First-principles data

compound	method	remark	result
NiSi₂ (111) (Fm-3m) with a Ni₃Si (111) (Pm-3m) overlayer	r²SCAN+rVV10	-	work of separation W_sep 3.29 J/m^2; shortest interfacial contact distance 2.15 angstrom; work function of Ni₃Si minus that of NiSi₂ 0.382 eV
F-43m ZnTe(110) on Ia-3d Gd3Ga5O12(110)	r²SCAN+rVV10	-	work of separation W_sep 0.881 J/m^2; shortest interfacial contact distance 1.91 angstrom; dipole-induced potential shift at the interface 1.52 eV
Gd₂O₃ (110) (Ia-3) with a Pd (110) (Fm-3m) overlayer	r²SCAN+rVV10	this method failed a lab check: work of separation	work of separation W_sep 1.91 J/m^2
Cs₂PtC₂ (10-10) (P-3m1) with a TaO₂ (110) (P4₂/mnm) overlayer	r²SCAN+rVV10	this method failed a lab check: work of separation	work of separation W_sep 0.319 J/m^2
Cu₂ZnGeS₄ (001) (I-42m) with a ZrSi₂ (010) (Cmcm) overlayer	r²SCAN+rVV10	this method failed a lab check: work of separation	work of separation W_sep 1.77 J/m^2
BaZrO₃ (110) (Pm-3m) with an InP (110) (F-43m) overlayer	r²SCAN+rVV10	-	work of separation W_sep 1.24 J/m^2; shortest interfacial contact distance 2.18 angstrom; dipole-induced potential shift at the interface 1.27 eV
F-43m HoNiSb(100) on Pm-3m BaSnO3(100)	r²SCAN+rVV10	-	work of separation W_sep 1.96 J/m^2; shortest interfacial contact distance 1.89 angstrom; dipole-induced potential shift at the interface 0.504 eV
PtSn (10-10) (P6₃/mmc) with a HfMo₂ (100) (Fd-3m) overlayer	r²SCAN+rVV10	-	work of separation W_sep 3.55 J/m^2; shortest interfacial contact distance 2.66 angstrom; work function of HfMo₂ minus that of PtSn -0.748 eV
GeS (100) (Pnma) with a Bi₂O₂Se (112) (I4/mmm) overlayer	r²SCAN+rVV10	-	work of separation W_sep 0.432 J/m^2; shortest interfacial contact distance 2.96 angstrom; dipole-induced potential shift at the interface -0.237 eV
Ca₄P₂O (101) (I4/mmm) with a Bi (0001) (R-3m) overlayer	r²SCAN+rVV10	this method failed a lab check: work of separation	work of separation W_sep 0.658 J/m^2
NaO (0001) (P-62m) with a PrB₆ (111) (Pm-3m) overlayer	r²SCAN+rVV10	this method failed a lab check: work of separation	work of separation W_sep 4.13 J/m^2
Rb₂SnCl₆ (110) (Fm-3m) with a MgTe₂ (110) (Pa-3) overlayer, coincidence cell 2	r²SCAN+rVV10	-	work of separation W_sep 0.267 J/m^2; shortest interfacial contact distance 2.32 angstrom; dipole-induced potential shift at the interface -0.381 eV
PdGe (011) (Pnma) with a Mg (0001) (P6₃/mmc) overlayer	r²SCAN+rVV10	-	work of separation W_sep 1.73 J/m^2; shortest interfacial contact distance 2.56 angstrom; work function of Mg minus that of PdGe -0.873 eV
VS₄ (11-1) (C2/c) with a CaCd₂Sb₂ (0001) (P-3m1) overlayer	r²SCAN+rVV10	-	work of separation W_sep 0.343 J/m^2; shortest interfacial contact distance 2.77 angstrom; dipole-induced potential shift at the interface 0.0668 eV
BaSnO₃ (100) (Pm-3m) with a BaS (100) (Fm-3m) overlayer	r²SCAN+rVV10	-	work of separation W_sep 0.851 J/m^2; shortest interfacial contact distance 2.55 angstrom; dipole-induced potential shift at the interface -0.727 eV
TiO₂ (110) (P4₂/mnm) with a KrF₂ (101) (I4/mmm) overlayer	r²SCAN+rVV10	-	work of separation W_sep 0.443 J/m^2; shortest interfacial contact distance 1.78 angstrom; dipole-induced potential shift at the interface 0.587 eV
Cs₂HgO₂ (110) (I4/mmm) with a La₂SiO₅ (10-1) (P2₁/c) overlayer	r²SCAN+rVV10	-	work of separation W_sep 0.680 J/m^2; shortest interfacial contact distance 2.31 angstrom; dipole-induced potential shift at the interface 1.58 eV
K₂Te (110) (Fm-3m) with an YScO₃ (001) (Pnma) overlayer	r²SCAN+rVV10	-	work of separation W_sep 0.810 J/m^2; shortest interfacial contact distance 2.51 angstrom; dipole-induced potential shift at the interface 0.764 eV
InGaAs₂ (100) (P-4m2) [zincblende (110)] with a CuInSe₂ (110) (I-42d) overlayer	r²SCAN+rVV10	-	work of separation W_sep 1.25 J/m^2; shortest interfacial contact distance 2.35 angstrom; dipole-induced potential shift at the interface 0.305 eV
Li₃P (0001) (P6₃/mmc) with a ZrB₂ (0001) (P6/mmm) overlayer	r²SCAN+rVV10	this method failed a lab check: work of separation	work of separation W_sep 1.87 J/m^2
CoAl (111) (Pm-3m) with a W₂C (101) (Pbcn) overlayer	r²SCAN+rVV10	-	work of separation W_sep 5.26 J/m^2; shortest interfacial contact distance 1.94 angstrom; work function of W₂C minus that of CoAl -0.222 eV
Bi₁₂GeO₂₀ (110) (I23) with an Ag (110) (Fm-3m) overlayer	r²SCAN+rVV10	this method failed a lab check: work of separation	work of separation W_sep 0.772 J/m^2
W (111) (Im-3m) with a ScGe₂ (010) (Cmcm) overlayer, coincidence cell 4	r²SCAN+rVV10	-	work of separation W_sep 4.39 J/m^2; shortest interfacial contact distance 2.48 angstrom; work function of ScGe₂ minus that of W 0.864 eV
Cu₂SnS₃ (010) (Cc) with a SrNb₂O₆ (010) (P2₁/c) overlayer	r²SCAN+rVV10	-	work of separation W_sep 0.710 J/m^2; shortest interfacial contact distance 2.04 angstrom; dipole-induced potential shift at the interface -0.331 eV